Q: What does PET-MAD-S 1.6 (machine-learned potential) give for wurtzite GaAs [P63mc]?
A: The lowest optical-branch frequency at the BZ center (negative for an imaginary mode) is 63.61 cm⁻¹.

Q: What does DFT (LDA) give for GeZr2TiO8 [Pmm2, orthorhombic]?
A: The V/N is 10.2 Å³/atom.

Task: estimate the DFT-PBEsol result for Al3Ga4ScN8 [Pm, monoclinic] (ε_[100] = -3%, uniaxial).
Answer: harmonic mean of the directional hole effective masses 0.683 m0, strain energy per atom 8.232 meV atom⁻¹ and uniaxial stress (+ tensile, − compressive) -7.532 GPa

Q: What does DFT (LDA) give for a 2D sheet of MoSe2 (+2% in-plane biaxial strain)?
A: The lowest optical-branch frequency at the BZ center (negative for an imaginary mode) is 167.8 cm⁻¹.